* Co3NiPt5 (space group I4mm): DFT (r2SCAN) formation enthalpy -0.1 eV/atom
* TaVRu2 (space group Fm-3m): DFT (r2SCAN) formation enthalpy -0.3 eV/atom
* PtCu2P2 (space group Cmmm): r2SCAN+rVV10 formation enthalpy -0.1 eV/atom
* La₃NiO₄ (space group P3̄m1, #164): DFT (r2SCAN) formation enthalpy -3.1 eV/atom
* CaFeIn (space group P2/m, #10): DFT (r2SCAN) formation enthalpy -0.3 eV/atom
* YCoHfN₃ (space group C2/m, #12): DFT (r2SCAN) formation enthalpy -1.4 eV/atom
* SrN₂ (space group C2/c, #15): DFT (r2SCAN) formation enthalpy -0.6 eV/atom
* CrTa₂S₂ (space group I4/mmm, #139): DFT (r2SCAN) formation enthalpy -0.6 eV/atom
* Sb₂SiSe₇ (space group P1, #1): r2SCAN+rVV10 formation enthalpy -0.2 eV/atom
* Sc₂VON₂ (space group Immm, #71): DFT (r2SCAN) formation enthalpy -2.3 eV/atom
* Sr2ZnSeO6 (space group P63/mmc): DFT (r2SCAN) formation enthalpy -1.7 eV/atom
* rutile-type CaCl₂: DFT (r2SCAN) formation enthalpy -2.7 eV/atom [observed: CaCl2 (hydrophilite, Pnnm): formation enthalpy -795 kJ/mol (298 K)]